Task: estimate the RPBE result for Au4In7Bi intermetallic in No. 38 (+2.4% (100) biaxial strain, out-of-plane dimension fixed).
Answer: electronic DOS in a window of about ±0.4 eV centered on the Fermi energy 0.387 states/eV per atom and average in-plane stress (σ_xx + σ_yy)/2 (tensile > 0) 2.218 GPa

Task: estimate the SevenNet-0 (machine-learned potential) result for the yttrium scandium nitride YScN2 in No. 12 (uniaxially strained by +0.8% along [100]).
Answer: wavenumber of the lowest-lying optical phonon at the Brillouin zone centre (negative if imaginary) 141.4 cm⁻¹